DFT results

Formula; Space group; Method; Computed energy band gap [eV]
Cs3CuF6; C2/m; DFT-HSE06; 4.22